According to DFT (PBEsol), Rh5B4 (P63/mmc) (+2.4% (10-10) biaxial strain) (remark: doubtful) has a DOS near EF (about ±0.4 eV) of 0.335 states/eV per atom.
At the DFT (PBE) level, TaNb5N6 (P-6m2) (+1.2% (0001) biaxial strain) shows a DOS near EF (about ±0.4 eV) of 0.226 states/eV per atom, an energy relative to the unstrained structure of 6.520 meV per atom and a direction-averaged in-plane stress σip (positive for tension) of 8.197 GPa.
At the DFT (PBEsol) level, W2F5 (Imma) (remark: doubtful: a missing or small moment may come from starting with too little spin, or none) shows a DOS near EF (about ±0.4 eV) of 0.860 states/eV per atom.
At the DFT (PBE) level, AuAg (Fd-3m) shows a DOS near EF (about ±0.4 eV) of 0.313 states/eV per atom and an energy relative to the ordered R-3m structure of -0.034 meV per atom.
According to DFT (PBE), CdNb2Se6 (P42/mnm) has a DOS near EF (about ±0.4 eV) of 0.380 states/eV per atom.
At the PBE+rVV10L level, TaMo3S5Se3 (Pm) shows a DOS near EF (about ±0.4 eV) of 0.233 states/eV per atom.
At the DFT (PBEsol) level, MnCu7As4 (Amm2) (fixed MnCu7Sb4 cell) shows a DOS near EF (about ±0.4 eV) of 0.411 states/eV per atom, a spin polarization ratio near the Fermi energy of 3.08 % and a maximum spin magnetic moment on a single atom of 3.271 Bohr magnetons.
According to DFT (r2SCAN), ordered Ni2Ge0.75Si0.25 (Imm2) has a DOS near EF (about ±0.4 eV) of 0.511 states/eV per atom.
According to DFT (PBE), MoGeSi (Pnma) (+2.4% (001) biaxial strain) has a DOS near EF (about ±0.4 eV) of 0.119 states/eV per atom.
According to vdW-DF2, ScB7N8 (P-6m2) (fixed AlB7N8 cell) has a DOS near EF (about ±0.4 eV) of 0.067 states/eV per atom.
According to r2SCAN+D3(BJ), NbMo3S8 (Pmm2) (+4.5% uniaxial strain parallel to [001]) has a DOS near EF (about ±0.4 eV) of 0.217 states/eV per atom, an energy relative to the unstrained structure of 21.72 meV per atom and a uniaxial stress (+ tensile, − compressive) of 8.455 GPa.
At the DFT (r2SCAN) level, CsTe2O6 (Fd-3m) shows a DOS near EF (about ±0.4 eV) of 0.059 states/eV per atom.
At the r2SCAN+rVV10 level, MoTiSe3Te (P21/m) (+0.5% uniaxial strain parallel to [100]) shows a DOS near EF (about ±0.4 eV) of 0.294 states/eV per atom.
At the DFT (PBEsol) level, IrV3O8 (C2/m) shows a DOS near EF (about ±0.4 eV) of 0.454 states/eV per atom, a spin polarization ratio near the Fermi energy of 47.19 % and a maximum spin magnetic moment on a single atom of 0.548 Bohr magnetons.
According to PW91, ordered Mg0.5Hg0.5Te5 (C2/m) (pressurized to 4 GPa) has a DOS near EF (about ±0.4 eV) of 0.389 states/eV per atom.
At the DFT (PBEsol) level, delta-MoN (P63mc) shows a DOS near EF (about ±0.4 eV) of 0.401 states/eV per atom.
According to DFT (PBEsol), Ti3NbSe8 (Pm-3m) (pressurized to 4.5 GPa) (remark: doubtful) has a DOS near EF (about ±0.4 eV) of 0.899 states/eV per atom, a spin polarization ratio near the Fermi energy of 55.51 % and a maximum spin magnetic moment on a single atom of 0.862 Bohr magnetons.
According to DFT (LDA), Hf2Zr5N7 (C2/m) has a DOS near EF (about ±0.4 eV) of 0.314 states/eV per atom.
According to DFT (PBE), Pd5NiTe6 (P-3m1) (-0.75% uniaxial strain parallel to [0001]) has a DOS near EF (about ±0.4 eV) of 0.581 states/eV per atom, an energy relative to the unstrained structure of 0.365 meV per atom and a uniaxial stress (+ tensile, − compressive) of -0.754 GPa.
According to DFT (PBEsol), Cd7SSe3Te3 (Cm) has a DOS near EF (about ±0.4 eV) of 0.315 states/eV per atom.
At the DFT (r2SCAN) level, ordered Hf0.5Ti0.5WO4 (Cmm2) (-1.5% (001) biaxial strain) shows a DOS near EF (about ±0.4 eV) of 0.454 states/eV per atom.
At the DFT (PBEsol) level, Te (Cmmm) shows a DOS near EF (about ±0.4 eV) of 0.578 states/eV per atom and a ΔE (vs. P3221 phase) of 22.19 meV per atom.
At the DFT (PBEsol) level, Ni4S5F3 (Imm2) shows a DOS near EF (about ±0.4 eV) of 0.449 states/eV per atom, a spin polarization ratio near the Fermi energy of -42.25 % and a maximum spin magnetic moment on a single atom of 1.182 Bohr magnetons.
According to rev-vdW-DF2, Mo3ReS8 (Imm2) (-1.5% uniaxial strain parallel to [100]) has a DOS near EF (about ±0.4 eV) of 0.232 states/eV per atom, an energy relative to the unstrained structure of 1.950 meV per atom and a uniaxial stress (+ tensile, − compressive) of -2.656 GPa.
According to vdW-DF2, Si2GeSn (Cm) (+3.6% shear strain between [010] and [100]) has a DOS near EF (about ±0.4 eV) of 0.106 states/eV per atom.
At the DFT (PBE) level, TaW2N3 (P-6m2) shows a DOS near EF (about ±0.4 eV) of 0.384 states/eV per atom.
According to revPBE, LiFeNbO4 (Imma) has a DOS near EF (about ±0.4 eV) of 0.379 states/eV per atom, a spin polarization ratio near the Fermi energy of -89.75 % and a maximum spin magnetic moment on a single atom of 3.708 Bohr magnetons.
At the DFT (PBE) level, TiSnSe4 (Imma) ((001)-plane biaxial strain: -2.25%, cell clamped out of plane) shows a DOS near EF (about ±0.4 eV) of 0.333 states/eV per atom.
According to DFT (LDA), Ba2Cu3O4Cl2 (I4/mmm) (+0.75% shear deformation between [001] and [100]) has a DOS near EF (about ±0.4 eV) of 0.286 states/eV per atom, an energy relative to the unstrained structure of 0.054 meV per atom and a shear stress of 0.115 GPa.
According to DFT (LDA), ordered Sn0.25Si0.75 (Cm) has a DOS near EF (about ±0.4 eV) of 0.138 states/eV per atom.
According to SCAN, SnSi2 (C2/m) (uniaxial strain ∥ [001]: +2%, transverse dimensions constant) has a DOS near EF (about ±0.4 eV) of 0.139 states/eV per atom.
According to DFT (PBE), Ni5AuZn6 (Pmmm) (+1% biaxial strain in the (100) plane) has a DOS near EF (about ±0.4 eV) of 0.382 states/eV per atom, an energy relative to the unstrained structure of 1.170 meV per atom and a direction-averaged in-plane stress σip (positive for tension) of 1.121 GPa.